* monoclinic In1 Mg2 O6 V1 (space group No. 9): LDA+U computed smallest direct gap 2.281 eV